{"compound": "Si_Al defect near the interface between amorphous Al₂O₃ and the amorphous SiO₂ beneath it", "system": "within a-Al₂O₃, 0.1 Å beyond interface 2, first shell of 4 O", "method": "r2SCAN meta-GGA", "remark": "one site in one model; a metastable level in HSE06; includes a wider rearrangement of the stack; not converged with the cell's size; the same calculation in HSE06 missed its lab check", "transition level above valence band of amorphous Al2O3 (0/-1) [eV]": 2.51}